Calculated properties

- isolated Ag atom dissolved in a-SiOC (9% C, no H), net charge 0, mean of per-cell minimum-energy sites: HSE06 on r2SCAN geometries (remark: not checked against measurements; the glass is a bond-switching model) dissolution energy with respect to a free Ag atom 0.13 eV
- tantalum aluminum carbide Ta$_{2}$AlC (P6$_{3}$/mmc, hexagonal), bound Cl–vacancy pair, with the vacancy on the Ta site,, Cl coordination: 3 Al + 1 Ta, incl. E$_{f}$ of the Ta vacancy, μ_Cl from Cl$_{2}$(g), μ_Ta from elemental Ta: r2SCAN+rVV10 on rescaled r2SCAN geometries (remark: not checked against measurements) energy of solution ΔE$_{sol}$ (ZPE not included) 3.74 eV, solution energy with zero-point vibrational energy (ZPVE) evaluated at the r2SCAN level 3.76 eV
- interstitial Ir atom in organosilicate glass (SiCOH) with CH3:Si = 1:1, charge state q = -1, electron chemical potential at midgap, average over the cells' most stable sites: HSE06 on r2SCAN geometries (remark: not checked against measurements; the glass is a bond-switching model) dissolution energy with respect to a free Ir atom -1.70 eV
- palladium silicide Pd$_{2}$Si (P$\bar{6}$2m, hexagonal), Cd interstitial defect: optB86b-vdW on r2SCAN geometries (remark: not checked against measurements) solution energy of Cd relative to bulk Cd 0.77 eV